With SevenNet-0 (machine-learned potential), we obtain for ordered MgSe0.4Te0.6 (No. 119) an atomic volume of 31.3 A^3/atom.